According to collision-limit rate theory on ωB97M-V//ωB97X-D3(BJ), the gas-phase ligand exchange Ti(N(CH3)2)2Cl2 + AlH3 → TiH(N(CH3)2)2Cl + AlH2Cl (remark: not checked against measurements; no saddle was found, and the real rate may be far lower; one step's saddle wasn't found in DFT; the pair may be trapped as a complex) has a log10 of an upper limit on the rate constant (cm³ molecule⁻¹ s⁻¹) at 100 °C in the high-pressure limit of -11.9, a log10 of an upper limit on the rate constant (cm³ molecule⁻¹ s⁻¹) at 200 °C in the high-pressure limit of -11.1, a log10 of an upper limit on the rate constant (cm³ molecule⁻¹ s⁻¹) at 300 °C in the high-pressure limit of -10.6 and a log10 of an upper limit on the rate constant (cm³ molecule⁻¹ s⁻¹) at 400 °C in the high-pressure limit of -10.3.
According to collision theory for hard spheres 5 Å across, Ru(tmm)(CO)<sub>2</sub> + SiHCl<sub>3</sub> → RuH(SiCl<sub>3</sub>)(tmm)(CO)<sub>2</sub> (oxidative addition, gas phase) (tmm: trimethylenemethane) (remark: not checked against measurements; no saddle was found, and the real rate may be far lower; may be far slower at low pressure) has a log10 of an upper limit on the rate constant (cm³ molecule⁻¹ s⁻¹) at 100 °C in the high-pressure limit of -9.6, a log10 of an upper limit on the rate constant (cm³ molecule⁻¹ s⁻¹) at 200 °C in the high-pressure limit of -9.6, a log10 of an upper limit on the rate constant (cm³ molecule⁻¹ s⁻¹) at 300 °C in the high-pressure limit of -9.5 and a log10 of an upper limit on the rate constant (cm³ molecule⁻¹ s⁻¹) at 400 °C in the high-pressure limit of -9.5.
At the collision-limit rate theory on r2SCAN-D4//ωB97X-D3(BJ) level, the gas-phase ligand exchange Ir(EtCp)(cod) + AlCl3 → Ir(cod)Cl + Al(EtCp)Cl2 (cod: 1,5-cyclooctadiene) (remark: not checked against measurements; no saddle was found, and the real rate may be far lower; one step's saddle wasn't found in DFT) shows a log10 of an upper limit on the rate constant (cm³ molecule⁻¹ s⁻¹) at 100 °C in the high-pressure limit of -27.5, a log10 of an upper limit on the rate constant (cm³ molecule⁻¹ s⁻¹) at 200 °C in the high-pressure limit of -23.3, a log10 of an upper limit on the rate constant (cm³ molecule⁻¹ s⁻¹) at 300 °C in the high-pressure limit of -20.5 and a log10 of an upper limit on the rate constant (cm³ molecule⁻¹ s⁻¹) at 400 °C in the high-pressure limit of -18.6.
According to collision-limit rate theory on PBE0-D3(BJ)//ωB97X-D3(BJ), the gas-phase ligand exchange Ti(N(CH3)2)2Cl2 + AlCl3 → Ti(N(CH3)2)Cl3 + Al(N(CH3)2)Cl2 (remark: not checked against measurements; no saddle was found, and the real rate may be far lower; the pair may be trapped as a complex) has a log10 of an upper limit on the rate constant (cm³ molecule⁻¹ s⁻¹) at 100 °C in the high-pressure limit of -10.0, a log10 of an upper limit on the rate constant (cm³ molecule⁻¹ s⁻¹) at 200 °C in the high-pressure limit of -9.9, a log10 of an upper limit on the rate constant (cm³ molecule⁻¹ s⁻¹) at 300 °C in the high-pressure limit of -9.9 and a log10 of an upper limit on the rate constant (cm³ molecule⁻¹ s⁻¹) at 400 °C in the high-pressure limit of -9.8.
According to collision-limit rate theory on CCSD(T)//ωB97X-D3(BJ), the metathesis reaction Si(OCH3)4 + AlCl3 → SiCl(OCH3)3 + Al(CH3O)Cl2 in the gas phase (remark: not checked against measurements; no saddle was found, and the real rate may be far lower; the pair may be trapped as a complex) has a log10 of an upper limit on the rate constant (cm³ molecule⁻¹ s⁻¹) at 100 °C in the high-pressure limit of -12.5, a log10 of an upper limit on the rate constant (cm³ molecule⁻¹ s⁻¹) at 200 °C in the high-pressure limit of -11.6, a log10 of an upper limit on the rate constant (cm³ molecule⁻¹ s⁻¹) at 300 °C in the high-pressure limit of -11.0 and a log10 of an upper limit on the rate constant (cm³ molecule⁻¹ s⁻¹) at 400 °C in the high-pressure limit of -10.6.
At the collision theory for hard spheres 5 Å across level, the gas-phase oxidative addition TaHCp2 + GeH4 → TaH2(GeH3)Cp2 (remark: not checked against measurements; no saddle was found, and the real rate may be far lower; needs a change of spin, so may be far slower; may be far slower at low pressure) shows a decadic logarithm of an upper limit on the high-pressure rate constant k<sub>∞</sub> (cm³ molecule⁻¹ s⁻¹) on the singlet potential energy surface at 100 °C of -9.6, a decadic logarithm of an upper limit on the high-pressure rate constant k<sub>∞</sub> (cm³ molecule⁻¹ s⁻¹) on the singlet potential energy surface at 200 °C of -9.5, a decadic logarithm of an upper limit on the high-pressure rate constant k<sub>∞</sub> (cm³ molecule⁻¹ s⁻¹) on the singlet potential energy surface at 300 °C of -9.5 and a decadic logarithm of an upper limit on the high-pressure rate constant k<sub>∞</sub> (cm³ molecule⁻¹ s⁻¹) on the singlet potential energy surface at 400 °C of -9.4.
According to collision-limit rate theory on ωB97M-V//ωB97X-D3(BJ), the bimolecular gas-phase exchange TaH<sub>3</sub>Br<sub>2</sub> + AlH<sub>3</sub> → TaH<sub>4</sub>Br + AlH<sub>2</sub>Br (remark: not checked against measurements; no saddle was found, and the real rate may be far lower; the pair may be trapped as a complex) has a log10 of an upper limit on the rate constant (cm³ molecule⁻¹ s⁻¹) at 100 °C in the high-pressure limit of -13.9, a log10 of an upper limit on the rate constant (cm³ molecule⁻¹ s⁻¹) at 200 °C in the high-pressure limit of -12.7, a log10 of an upper limit on the rate constant (cm³ molecule⁻¹ s⁻¹) at 300 °C in the high-pressure limit of -11.9 and a log10 of an upper limit on the rate constant (cm³ molecule⁻¹ s⁻¹) at 400 °C in the high-pressure limit of -11.3.
According to collision-limit rate theory on r2SCAN-D4//ωB97X-D3(BJ), the reaction of AlCl3 with CH3SH to form Al(CH3S)Cl2 and HCl in the gas phase (remark: the same calculation in ωB97M-V missed its lab check on rates; no saddle was found, and the real rate may be far lower) has a log10 of an upper limit on the rate constant (cm³ molecule⁻¹ s⁻¹) at 100 °C in the high-pressure limit of -16.1, a log10 of an upper limit on the rate constant (cm³ molecule⁻¹ s⁻¹) at 200 °C in the high-pressure limit of -14.8, a log10 of an upper limit on the rate constant (cm³ molecule⁻¹ s⁻¹) at 300 °C in the high-pressure limit of -13.9 and a log10 of an upper limit on the rate constant (cm³ molecule⁻¹ s⁻¹) at 400 °C in the high-pressure limit of -13.3.
According to collision theory for hard spheres 5 Å across, the gas-phase abstraction Ti(CH3)2Cp2 + OH → Ti(CH2)(CH3)Cp2 + H2O (remark: not checked against measurements; no saddle was found, and the real rate may be far lower) has a log10 of an upper limit on the rate constant (cm³ molecule⁻¹ s⁻¹) at 100 °C in the high-pressure limit of -9.3, a log10 of an upper limit on the rate constant (cm³ molecule⁻¹ s⁻¹) at 200 °C in the high-pressure limit of -9.2, a log10 of an upper limit on the rate constant (cm³ molecule⁻¹ s⁻¹) at 300 °C in the high-pressure limit of -9.2 and a log10 of an upper limit on the rate constant (cm³ molecule⁻¹ s⁻¹) at 400 °C in the high-pressure limit of -9.1.
According to collision-limit rate theory on ωB97M-V//ωB97X-D3(BJ), the gas-phase ligand exchange TiH2F2 + BH3 → TiH3F + BH2F (remark: not checked against measurements; no saddle was found, and the real rate may be far lower; the pair may be trapped as a complex) has a log10 of an upper limit on the rate constant (cm³ molecule⁻¹ s⁻¹) at 100 °C in the high-pressure limit of -20.1, a log10 of an upper limit on the rate constant (cm³ molecule⁻¹ s⁻¹) at 200 °C in the high-pressure limit of -17.7, a log10 of an upper limit on the rate constant (cm³ molecule⁻¹ s⁻¹) at 300 °C in the high-pressure limit of -16.1 and a log10 of an upper limit on the rate constant (cm³ molecule⁻¹ s⁻¹) at 400 °C in the high-pressure limit of -15.0.
According to collision-limit rate theory on PW6B95-D3(BJ)//ωB97X-D3(BJ), the bimolecular gas-phase exchange Zr(CH<sub>3</sub>)F<sub>3</sub> + Al(CH<sub>3</sub>)<sub>3</sub> → Zr(CH<sub>3</sub>)<sub>2</sub>F<sub>2</sub> + Al(CH<sub>3</sub>)<sub>2</sub>F (remark: not checked against measurements; no saddle was found, and the real rate may be far lower; the pair may be trapped as a complex) has a log10 of an upper limit on the rate constant (cm³ molecule⁻¹ s⁻¹) at 100 °C in the high-pressure limit of -11.9, a log10 of an upper limit on the rate constant (cm³ molecule⁻¹ s⁻¹) at 200 °C in the high-pressure limit of -11.1, a log10 of an upper limit on the rate constant (cm³ molecule⁻¹ s⁻¹) at 300 °C in the high-pressure limit of -10.6 and a log10 of an upper limit on the rate constant (cm³ molecule⁻¹ s⁻¹) at 400 °C in the high-pressure limit of -10.3.
According to collision theory for hard spheres 5 Å across, the bimolecular gas-phase exchange MoOCl<sub>3</sub> + Al(C<sub>2</sub>H<sub>5</sub>)<sub>3</sub> → MoO(C<sub>2</sub>H<sub>5</sub>)Cl<sub>2</sub> + Al(C<sub>2</sub>H<sub>5</sub>)<sub>2</sub>Cl (remark: not checked against measurements; no saddle was found, and the real rate may be far lower) has a log10 of an upper limit on the rate constant (cm³ molecule⁻¹ s⁻¹) at 100 °C in the high-pressure limit of -9.6, a log10 of an upper limit on the rate constant (cm³ molecule⁻¹ s⁻¹) at 200 °C in the high-pressure limit of -9.5, a log10 of an upper limit on the rate constant (cm³ molecule⁻¹ s⁻¹) at 300 °C in the high-pressure limit of -9.5 and a log10 of an upper limit on the rate constant (cm³ molecule⁻¹ s⁻¹) at 400 °C in the high-pressure limit of -9.5.
At the collision-limit rate theory on ωB97M-V//ωB97X-D3(BJ) level, the gas-phase protonolysis Ir(Me-amd)(CO)<sub>2</sub> + CH<sub>3</sub>OH → Ir(CH<sub>3</sub>O)(CO)<sub>2</sub> + HMe-amd (HMe-amd: N,N'-dimethylacetamidine, Me-amd: N,N'-dimethylacetamidinate) (remark: this method missed its lab check on rates; no saddle was found, and the real rate may be far lower) shows a log10 of an upper limit on the rate constant (cm³ molecule⁻¹ s⁻¹) at 100 °C in the high-pressure limit of -26.2, a log10 of an upper limit on the rate constant (cm³ molecule⁻¹ s⁻¹) at 200 °C in the high-pressure limit of -22.2, a log10 of an upper limit on the rate constant (cm³ molecule⁻¹ s⁻¹) at 300 °C in the high-pressure limit of -19.6 and a log10 of an upper limit on the rate constant (cm³ molecule⁻¹ s⁻¹) at 400 °C in the high-pressure limit of -17.8.
At the collision-limit rate theory on r2SCAN-D4//ωB97X-D3(BJ) level, the gas-phase ligand exchange CoCl2 + SiH3N(CH3)2 → Co(N(CH3)2)Cl + SiH3Cl (remark: not checked against measurements; no saddle was found, and the real rate may be far lower) shows a log10 of an upper limit on the rate constant (cm³ molecule⁻¹ s⁻¹) at 100 °C in the high-pressure limit of -12.0, a log10 of an upper limit on the rate constant (cm³ molecule⁻¹ s⁻¹) at 200 °C in the high-pressure limit of -11.3, a log10 of an upper limit on the rate constant (cm³ molecule⁻¹ s⁻¹) at 300 °C in the high-pressure limit of -10.8 and a log10 of an upper limit on the rate constant (cm³ molecule⁻¹ s⁻¹) at 400 °C in the high-pressure limit of -10.5.
At the collision-limit rate theory on PBE0-D3(BJ)//ωB97X-D3(BJ) level, vapor-phase SiF<sub>2</sub> insertion into a bond of Ta(CH<sub>3</sub>)<sub>3</sub>Cl<sub>2</sub> producing Ta(SiClF<sub>2</sub>)(CH<sub>3</sub>)<sub>3</sub>Cl (remark: the same calculation in ωB97M-V missed its lab check on rates; no saddle was found, and the real rate may be far lower; may be far slower at low pressure) shows a log10 of an upper limit on the rate constant (cm³ molecule⁻¹ s⁻¹) at 100 °C in the high-pressure limit of -9.5, a log10 of an upper limit on the rate constant (cm³ molecule⁻¹ s⁻¹) at 200 °C in the high-pressure limit of -9.5, a log10 of an upper limit on the rate constant (cm³ molecule⁻¹ s⁻¹) at 300 °C in the high-pressure limit of -9.4 and a log10 of an upper limit on the rate constant (cm³ molecule⁻¹ s⁻¹) at 400 °C in the high-pressure limit of -9.4.
At the collision-limit rate theory on PBE0-D3(BJ)//ωB97X-D3(BJ) level, the protonolysis reaction In(CH<sub>3</sub>O)<sub>2</sub>Cl(g) + CH<sub>3</sub>OH(g) → In(CH<sub>3</sub>O)<sub>3</sub>(g) + HCl(g) (remark: the same calculation in ωB97M-V missed its lab check on rates; no saddle was found, and the real rate may be far lower) shows a log10 of an upper limit on the rate constant (cm³ molecule⁻¹ s⁻¹) at 100 °C in the high-pressure limit of -24.2, a log10 of an upper limit on the rate constant (cm³ molecule⁻¹ s⁻¹) at 200 °C in the high-pressure limit of -21.3, a log10 of an upper limit on the rate constant (cm³ molecule⁻¹ s⁻¹) at 300 °C in the high-pressure limit of -19.4 and a log10 of an upper limit on the rate constant (cm³ molecule⁻¹ s⁻¹) at 400 °C in the high-pressure limit of -18.1.
According to collision-limit rate theory on r2SCAN-D4//ωB97X-D3(BJ), the bimolecular gas-phase exchange YCl<sub>3</sub> + AlH(CH<sub>3</sub>)<sub>2</sub> → YHCl<sub>2</sub> + Al(CH<sub>3</sub>)<sub>2</sub>Cl (remark: not checked against measurements; no saddle was found, and the real rate may be far lower; the pair may be trapped as a complex) has a log10 of an upper limit on the rate constant (cm³ molecule⁻¹ s⁻¹) at 100 °C in the high-pressure limit of -17.4, a log10 of an upper limit on the rate constant (cm³ molecule⁻¹ s⁻¹) at 200 °C in the high-pressure limit of -15.4, a log10 of an upper limit on the rate constant (cm³ molecule⁻¹ s⁻¹) at 300 °C in the high-pressure limit of -14.2 and a log10 of an upper limit on the rate constant (cm³ molecule⁻¹ s⁻¹) at 400 °C in the high-pressure limit of -13.3.
At the collision-limit rate theory on PBE0-D3(BJ)//ωB97X-D3(BJ) level, the gas-phase protolysis Cu(hfac)(cod) + CH3OH → Cu(CH3O)(cod) + Hhfac (Hhfac: hexafluoroacetylacetone (enol), cod: 1,5-cyclooctadiene, hfac: hexafluoroacetylacetonate) (remark: the same calculation in ωB97M-V missed its lab check on rates; no saddle was found, and the real rate may be far lower) shows a log10 of an upper limit on the rate constant (cm³ molecule⁻¹ s⁻¹) at 100 °C in the high-pressure limit of -28.3, a log10 of an upper limit on the rate constant (cm³ molecule⁻¹ s⁻¹) at 200 °C in the high-pressure limit of -23.9, a log10 of an upper limit on the rate constant (cm³ molecule⁻¹ s⁻¹) at 300 °C in the high-pressure limit of -21.1 and a log10 of an upper limit on the rate constant (cm³ molecule⁻¹ s⁻¹) at 400 °C in the high-pressure limit of -19.1.
According to collision-limit rate theory on PW6B95-D3(BJ)//ωB97X-D3(BJ), the gas-phase protolysis Co(acac)2 + CH3CH(CH3)OH → Co(CH3CH(CH3)O)(acac) + Hacac (Hacac: acetylacetone (enol), acac: acetylacetonate) (remark: the same calculation in ωB97M-V missed its lab check on rates; no saddle was found, and the real rate may be far lower) has a log10 of an upper limit on the rate constant (cm³ molecule⁻¹ s⁻¹) at 100 °C in the high-pressure limit of -24.3, a log10 of an upper limit on the rate constant (cm³ molecule⁻¹ s⁻¹) at 200 °C in the high-pressure limit of -20.9, a log10 of an upper limit on the rate constant (cm³ molecule⁻¹ s⁻¹) at 300 °C in the high-pressure limit of -18.6 and a log10 of an upper limit on the rate constant (cm³ molecule⁻¹ s⁻¹) at 400 °C in the high-pressure limit of -17.0.
At the collision-limit rate theory on PW6B95-D3(BJ)//ωB97X-D3(BJ) level, the gas-phase reaction between Al(CH<sub>3</sub>)<sub>3</sub> and atomic Br yielding Al(CH<sub>2</sub>)(CH<sub>3</sub>)<sub>2</sub> and HBr by abstraction (remark: no saddle was found, and the real rate may be far lower; the pair may be trapped as a complex) shows a log10 of an upper limit on the rate constant (cm³ molecule⁻¹ s⁻¹) at 100 °C in the high-pressure limit of -14.4, a log10 of an upper limit on the rate constant (cm³ molecule⁻¹ s⁻¹) at 200 °C in the high-pressure limit of -12.8, a log10 of an upper limit on the rate constant (cm³ molecule⁻¹ s⁻¹) at 300 °C in the high-pressure limit of -11.8 and a log10 of an upper limit on the rate constant (cm³ molecule⁻¹ s⁻¹) at 400 °C in the high-pressure limit of -11.1.
At the collision theory for hard spheres 5 Å across level, the gas-phase abstraction Pt(CH3)2(cod) + F → Pt(CH2)(CH3)(cod) + HF (cod: 1,5-cyclooctadiene) (remark: not checked against measurements; no saddle was found, and the real rate may be far lower) shows a log10 of an upper limit on the rate constant (cm³ molecule⁻¹ s⁻¹) at 100 °C in the high-pressure limit of -9.3, a log10 of an upper limit on the rate constant (cm³ molecule⁻¹ s⁻¹) at 200 °C in the high-pressure limit of -9.2, a log10 of an upper limit on the rate constant (cm³ molecule⁻¹ s⁻¹) at 300 °C in the high-pressure limit of -9.2 and a log10 of an upper limit on the rate constant (cm³ molecule⁻¹ s⁻¹) at 400 °C in the high-pressure limit of -9.2.
According to collision-limit rate theory on PW6B95-D3(BJ)//ωB97X-D3(BJ), the gas-phase ligand exchange MgCp2 + Al(CH3)3 → Mg(CH3)Cp + Al(CH3)2Cp (remark: not checked against measurements; no saddle was found, and the real rate may be far lower; one step's saddle wasn't found in DFT) has a log10 of an upper limit on the rate constant (cm³ molecule⁻¹ s⁻¹) at 100 °C in the high-pressure limit of -18.7, a log10 of an upper limit on the rate constant (cm³ molecule⁻¹ s⁻¹) at 200 °C in the high-pressure limit of -16.5, a log10 of an upper limit on the rate constant (cm³ molecule⁻¹ s⁻¹) at 300 °C in the high-pressure limit of -15.1 and a log10 of an upper limit on the rate constant (cm³ molecule⁻¹ s⁻¹) at 400 °C in the high-pressure limit of -14.1.
According to collision-limit rate theory on PBE0-D3(BJ)//ωB97X-D3(BJ), the protonolysis reaction MoH(O)<sub>2</sub>I(g) + H<sub>2</sub>(g) → MoH<sub>2</sub>(O)<sub>2</sub>(g) + HI(g) (remark: the same calculation in ωB97M-V missed its lab check on rates; no saddle was found, and the real rate may be far lower) has a log10 of an upper limit on the rate constant (cm³ molecule⁻¹ s⁻¹) at 100 °C in the high-pressure limit of -28.2, a log10 of an upper limit on the rate constant (cm³ molecule⁻¹ s⁻¹) at 200 °C in the high-pressure limit of -24.0, a log10 of an upper limit on the rate constant (cm³ molecule⁻¹ s⁻¹) at 300 °C in the high-pressure limit of -21.3 and a log10 of an upper limit on the rate constant (cm³ molecule⁻¹ s⁻¹) at 400 °C in the high-pressure limit of -19.5.
At the collision-limit rate theory on PBE0-D3(BJ)//ωB97X-D3(BJ) level, the bimolecular gas-phase exchange GaH<sub>2</sub>(C<sub>2</sub>H<sub>5</sub>) + AlH<sub>3</sub> → GaH<sub>3</sub> + AlH<sub>2</sub>(C<sub>2</sub>H<sub>5</sub>) (remark: not checked against measurements; no saddle was found, and the real rate may be far lower; the pair may be trapped as a complex) shows a log10 of an upper limit on the rate constant (cm³ molecule⁻¹ s⁻¹) at 100 °C in the high-pressure limit of -9.4, a log10 of an upper limit on the rate constant (cm³ molecule⁻¹ s⁻¹) at 200 °C in the high-pressure limit of -9.3, a log10 of an upper limit on the rate constant (cm³ molecule⁻¹ s⁻¹) at 300 °C in the high-pressure limit of -9.3 and a log10 of an upper limit on the rate constant (cm³ molecule⁻¹ s⁻¹) at 400 °C in the high-pressure limit of -9.3.